Within DFT-r2SCAN, InRhCa<sub>4</sub> (C2/c) is found to have a calculated band-gap energy of 0.00 eV.
Within DFT-HSE06, PaThRb<sub>2</sub>Te<sub>4</sub> (P2/m) is found to have a calculated band-gap energy of 0.00 eV.
FrNbAs<sub>2</sub>O<sub>8</sub> (C2/m) was studied in DFT-HSE06, where its calculated band-gap energy equals 4.23 eV.
NbTaSe<sub>3</sub> (P2<sub>1</sub>/m) was studied in DFT-r2SCAN, where its calculated band-gap energy equals 0.00 eV.
Within DFT-HSE06, Cs<sub>3</sub>O<sub>4</sub> (Fdd2) is found to have a calculated band-gap energy of 0.29 eV.
PuAcBaO<sub>6</sub> (P-31c) was studied in DFT-HSE06, where its calculated band-gap energy equals 3.18 eV.
YCeCl<sub>5</sub> (P2<sub>1</sub>/m) was studied in DFT-HSE06, where its calculated band-gap energy equals 0.96 eV.
Within DFT-HSE06, ZnCu<sub>2</sub>SiSe<sub>2</sub>S<sub>2</sub> (C2) is found to have a calculated band-gap energy of 2.06 eV.